First-principles data

clean W(110) surface, reaction MoO2Cl2 → MoO2Cl* + Cl* at a full inhibitor layer of acetic acid (bound by AcOH → C2H3O2* + ½ H2; 7.4 per nm²), 1.48 nm² surface unit cell
functional: rev-vdW-DF2//r²SCAN+rVV10
remark: not checked against measurements; from a constrained structure, not a true saddle; the inhibitors move aside, over an unknown barrier
transition-state energy (relative to the separated reactants): 1.06 eV

a-Si3N4 surface bearing 4.3 NH2 groups and 4.3 NH groups per nm², reaction [C2H3O2]* + HfCl4 → Cl* + [C2H3O2]HfCl3 at a full inhibitor layer of acetic acid (bound by AcOH + NH2* → C2H3O2* + NH3; 4.3 per nm²), less one molecule per cell,, 1.16 nm² surface unit cell
functional: rev-vdW-DF2//r²SCAN+rVV10
remark: not checked against measurements; its edge-sharing tetrahedra may be unusually reactive; one patch of a glass that a learned potential made; the slab has a lower form
transition-state energy (relative to the separated reactants): 0.44 eV
activation barrier (from the adsorbed state): 2.21 eV
reaction energy (from the separated reactants to the adsorbed products): -1.00 eV
reaction energy (from the separated reactants to the separated products): 0.02 eV

amorphous SiO2 surface with an OH density of 4.1 nm⁻², reaction O-[C4H12NSi]* + Ti(NMe2)4 → O-Ti(NMe2)3* + [C4H12NSi]NMe2 (Ti(NMe2)4 = tetrakis(dimethylamido)titanium) at a full inhibitor layer of bis(dimethylamino)dimethylsilane (bound by SiMe2(NMe2)2 + H* → SiC4H12N* + C2H7N; 2.1 per nm²), less one molecule per cell,, 1.45 nm² surface unit cell
functional: r²SCAN+rVV10
remark: not checked against measurements; a higher saddle may lie on the way; an unconfirmed saddle; one patch of a glass that a learned potential made; the reference layer relaxed to a lower form; the slab has a lower form
transition-state energy (relative to the separated reactants): 0.67 eV
activation barrier (from the adsorbed state): 1.43 eV

clean Ru(0001) surface, reaction [C3H8N]* + HfCp(NMe2)3 → NMe2* + [C3H8N]Hf(C5H5)(NMe2)2* (HfCp(NMe2)3 = (cyclopentadienyl)tris(dimethylamido)hafnium) at a full inhibitor layer of trimethylamine (bound by NMe3 → C3H8N* + ½ H2; 3.2 per nm²), 1.57 nm² surface unit cell
functional: r²SCAN+rVV10
remark: not checked against measurements; an unconfirmed saddle
transition-state energy (relative to the separated reactants): 1.58 eV
activation barrier (from the adsorbed state): 2.45 eV

amorphous Al2O3 surface with an OH density of 7.2 nm⁻², reaction O-H* + SiHCl3 → O-SiHCl2* + HCl, 1.11 nm² surface unit cell
functional: ωB97M-V//r²SCAN+rVV10
remark: r2SCAN+rVV10 missed its lab check on barriers; one patch of a glass that a learned potential made; other bonds change too; the slab has a lower form
transition-state energy (relative to the separated reactants): -0.97 eV

clean Cu(111) surface, reaction Zr(NMe2)4 → Zr(NMe2)3* + NMe2* (Zr(NMe2)4 = tetrakis(dimethylamido)zirconium) at a full inhibitor layer of acetylacetone (enol) (bound by Hacac → C5H7O2* + ½ H2; 2.7 per nm²), less one molecule per cell,, 1.48 nm² surface unit cell
functional: optB88-vdW//r²SCAN+rVV10
remark: not checked against measurements; the inhibitors move aside, over an unknown barrier
transition-state energy (relative to the separated reactants): -0.47 eV
activation barrier (from the adsorbed state): 0.50 eV
shift of the transition-state energy by the inhibitor (inhibited less uninhibited surface, each at its best site): 0.61 eV
reaction energy (from the separated reactants to the adsorbed products): -0.65 eV

amorphous HfO2 surface with an OH density of 6.7 nm⁻², reaction O-[C3H9Si]* + HfCl4 → O-HfCl3* + [C3H9Si]Cl at a full inhibitor layer of (dimethylamino)trimethylsilane (bound by SiMe3(NMe2) + H* → SiC3H9* + C2H7N; 2.5 per nm²), less one molecule per cell,, 1.19 nm² surface unit cell
functional: HSE06-D3(BJ)//r²SCAN+rVV10
remark: not checked against measurements; one patch of a glass that a learned potential made
transition-state energy (relative to the separated reactants): -0.28 eV
activation barrier (from the adsorbed state): 2.43 eV
reaction energy (from the separated reactants to the adsorbed products): -1.44 eV
reaction energy (from the separated reactants to the separated products): -0.61 eV

amorphous SiCN:H with a hydrogen content of 21 at.% (simulation cell Si46N32C26H28), reaction Si-C + NH3 → Si-NH2 + H-C of one molecule with one Si-C bond, one bond chosen as representative, 1.9 Å long, coordination 2 N + 2 C at the attacked Si and 2 H + 2 Si at the leaving C, angles to the bond at that C 107°, 110°, 112°
functional: PBE0-D3(BJ) on r²SCAN+rVV10 geometries
remark: barely checked against measurements; the glass is a bond-switching model; this glass's gap and easiest reactions may be those of defects; probably about 0.2 eV too low, to judge by coupled cluster on molecules; the highest of 2 saddles; a higher saddle may lie on the way
transition-state energy (relative to the free gas and the empty glass): 2.29 eV